DFT results

trigonal ordered Si0.5Ge0.5 (P-3m1), ε_biax = +2.4% in the (11-20) plane / DFT (PBE) / total energy per atom referenced to zero strain: 13.15 meV atom⁻¹ / half-trace of the in-plane stress tensor (compression negative): 3.880 GPa
hexagonal PbV6Ge (P-6m2) / DFT (LDA) (remark: doubtful: it includes the strain energy of another functional's geometry) / E_f: 0.06 eV per atom